CaTl2I4 (C2/m) by evGW0@PBEsol => theoretical smallest direct gap 4.095 eV
Hg2SSe4Zn3 (R3m, rhombohedral), +3.6% biaxial strain in the (11-20) plane, other dimensions held by DFT (r2SCAN) => energy relative to the unstrained cell 25.92 meV/atom, mean in-plane stress, positive in tension 4.326 GPa
TaMo3 (Immm) by EAM (force field) => lowest optical phonon at the zone centre (negative if imaginary) 138.8 cm⁻¹
intermetallic Sc3Ag2Zn (P4/mmm, tetragonal), on the lattice of Sc3Ni2Zn by hybrid DFT (HSE06) => theoretical band gap 0.0 eV
intermetallic KMg4Bi3 (R-3m, rhombohedral) by PET-MAD-S 1.6 (machine-learned potential) => lowest optical phonon at the zone centre (negative if imaginary) 40.48 cm⁻¹
rutile ruthenium dioxide by DFT (r2SCAN) => resistivity times mean free path, ρλ (along c) 14.72 10⁻¹⁶ Ω m²
HfO8Si2Zr (I-4, tetragonal), +2.4% biaxial strain in the (001) plane by PET-OMat-S (machine-learned potential) => mean lattice thermal conductivity at 300 K 8.264 W/(m K), lattice thermal conductivity across the c axis at 300 K 9.335 W/(m K), lattice thermal conductivity along the c axis at 300 K 6.121 W/(m K), mean lattice thermal conductivity at 300 K with a single isotope of each element 8.325 W/(m K)
hafnium silver gallium nitride Hf4AgGaN2 (P-6m2, hexagonal) by PET-MAD-S 1.6 (machine-learned potential) => formation energy -1.1 eV/atom
β-Sn (I41/amd), -0.8% biaxial strain in the (100) plane by DFT (r2SCAN) (remark: without LO-TO splitting) => highest zone-center phonon frequency 127 cm-1; vs observed: unstrained Sn (β-Sn, I41/amd): highest zone-centre phonon = 132.5 cm⁻¹ (Γ5 mode, neutron scattering)
SSeTe2Zn4 (Cm, monoclinic), +3% uniaxial strain along [010] by Stillinger-Weber (force field) (remark: without LO-TO splitting) => highest zone-center phonon frequency 403 cm-1
As2Ga2In3P3 (Imm2, orthorhombic) by BEEF-vdW => formation energy -0.3 eV/atom
LaPtSiN (P4/nmm) by WC => density of states within about 0.2 eV of the Fermi level 0.405 states/eV per atom
intermetallic LiNbPtHg (F-43m, cubic) by DFT-PBEsol => theoretical smallest direct gap 0.933 eV
trirutile-type magnesium tantalate, -0.8% uniaxial strain along [110] by DFT (r2SCAN) => lowest optical phonon at the zone centre (negative if imaginary) 16.03 cm⁻¹
intermetallic NiIn4 (Pm-3m, cubic) by DFT (r2SCAN) => formation energy 0.0 eV/atom
NbPd2 (Immm), -1% biaxial strain in the (100) plane by DFT (r2SCAN) => density of states within about 0.2 eV of the Fermi level 0.584 states/eV per atom, mean Fermi velocity 5.541 10⁵ m/s, energy relative to the unstrained cell 3.438 meV/atom, mean in-plane stress, positive in tension -3.409 GPa